DFT results

La2Pt2O7 [Fd-3m]
functional: r2SCAN
shear modulus μ: 78 GPa
modulus of elasticity: 206 GPa

hexagonal Zr5Pb3Si [P6_3/mcm]
functional: r2SCAN
shear modulus μ: 71 GPa
modulus of elasticity: 176 GPa

orthorhombic RbAgHfSe3 [Cmcm]
functional: r2SCAN+rVV10
shear modulus μ: 24 GPa
modulus of elasticity: 60 GPa

monoclinic Hf2Ti2N3 [C2/m]
functional: r2SCAN
shear modulus μ: 138 GPa
modulus of elasticity: 345 GPa

tetragonal CuAl5S8 [P-42m]
functional: r2SCAN
shear modulus μ: 31 GPa
modulus of elasticity: 79 GPa

olivine LiMnAsO4
functional: r2SCAN+U
shear modulus μ: 41 GPa
modulus of elasticity: 106 GPa

rhombohedral K2SrAu4 [R-3m]
functional: r2SCAN+rVV10
shear modulus μ: 5 GPa
modulus of elasticity: 14 GPa

rhombohedral Sb2TeI [R-3m]
functional: r2SCAN+rVV10
shear modulus μ: 13 GPa
modulus of elasticity: 34 GPa

MgAl2Si2O8 [P-1]
functional: r2SCAN+rVV10
shear modulus μ: 49 GPa
modulus of elasticity: 127 GPa

double perovskite Sr2CaWO6 [P2_1/c]
functional: r2SCAN
shear modulus μ: 65 GPa
modulus of elasticity: 167 GPa

rhombohedral Cs10Mo6N15 [R-3c]
functional: r2SCAN
shear modulus μ: 23 GPa
modulus of elasticity: 58 GPa

cubic NaZr3N4 [Pm-3m]
functional: r2SCAN
shear modulus μ: 171 GPa
modulus of elasticity: 412 GPa

ordered scheelite-type Bi3FeMo2O12
functional: r2SCAN
shear modulus μ: 38 GPa
modulus of elasticity: 99 GPa

CsCl-type RuSi [Pm-3m]
functional: r2SCAN
shear modulus μ: 119 GPa
modulus of elasticity: 313 GPa

CeThSi4 [I-4m2]
functional: r2SCAN
shear modulus μ: 40 GPa
modulus of elasticity: 105 GPa

orthorhombic K2SnTe3 [Cmce]
functional: r2SCAN+rVV10
shear modulus μ: 11 GPa
modulus of elasticity: 27 GPa